## Be2Sn2BiSb3 [C2]
HISS results
computed band gap: 0.60 eV

## SrGeO2 [Pmmn]
DD-r²SCANH results
computed band gap: 3.97 eV

## Li3As [Pm-3n]
DFT (LDA) results
computed band gap: 0.93 eV

## In5Al3As8 [R3m]
DFT-PBEsol results
remark: doubtful: the gap is so narrow that the bands may be crossed or inverted
computed band gap: 0.13 eV

## Cs2Al2N2S [C2/m]
DFT-HSE06 results
computed band gap: 2.47 eV

## Sc2InGa2N5 [I4mm]
DFT-HSE06 results
computed band gap: 1.72 eV

## Zr4Mo [I4/m]
HSEsol results
computed band gap: 0.00 eV

## Rb2PdH6 [Fm-3m]
DFT (LDA) results
computed band gap: 3.20 eV

## CdZn5SSe5 [Cm], shear strain of +2.4% between the [001] and [010] directions
DFT-HSE06 results
computed band gap: 2.37 eV

## TaPt [P4/nmm], +3% biaxial strain in the (100) plane, other dimensions held
optB88-vdW results
computed band gap: 0.00 eV
observed: unstrained TaPt (phase not stated): band gap 0 eV (a metal, no gap)

## HfNF [R-3m]
HISS+SOC results
computed band gap: 4.19 eV

## Sr2AsCl [R-3m]
DD-PBE0 results
computed band gap: 2.41 eV